First-principles data

PET-OMat-S (machine-learned potential) gives Au8 Bi3 In4 Sb1 [Fmm2] a formation energy of -0.1 eV per atom.
PET-OMat-S (machine-learned potential) gives Br3 Li1 Sn1 [P21/m] a formation energy of -1.2 eV per atom.
hybrid DFT (HSE06) gives Al5 Co2 Ni1 Pt2 [Amm2] a formation energy of -0.8 eV per atom.
hybrid DFT (HSE06) gives Ga3 Ta1 V4 [Immm] (remark: doubtful: it includes the strain energy of another functional's geometry) a formation energy of -0.3 eV per atom.
DFT-PBEsol predicts that Al2Ga2N3P [Pm] has a formation energy of -0.7 eV per atom.
hybrid DFT (HSE06) gives La1 Ni2 Sc1 Si2 [P-3m1] (remark: doubtful: it includes the strain energy of another functional's geometry) a formation energy of -0.9 eV per atom.
r²SCAN+SOC gives Au3 Ca1 Sn3 [P21/m] (remark: doubtful: it includes the strain energy of another functional's geometry) a formation energy of -0.3 eV per atom.
rVV10 predicts that a nanosheet of Hf2 Se10 Sn3 [C2/m] (1 layer) has a formation energy of -0.5 eV per atom.
DFT-PBEsol predicts that Ba4Se3Te [Pmmm] has a formation energy of -2.0 eV per atom.
r²SCAN+D3(BJ) predicts that S2 Se4 Zr3 [R3] has a formation energy of -1.7 eV per atom.
PET-OMat-S (machine-learned potential) gives Ge2 Mg1 Sc2 [P4/mbm] a formation energy of -0.7 eV per atom.
SOGGA gives Al6 Ir5 [Immm] (remark: doubtful: it includes the strain energy of another functional's geometry) a formation energy of -0.9 eV per atom.